Compound	System	Method	Remark	Highest harmonic vibrational frequency of H [cm⁻¹]	Bader charge of the hydrogen atom [e]
hydrogen-occupied oxygen vacancy (one H) in amorphous InGaZnO4	q = -1, H–Ga = 1.56 Å, nearest O at 2.81 Å from H	r2SCAN meta-GGA	a learned potential made the glass; this method's wavenumbers just missed their lab check	1889	-0.40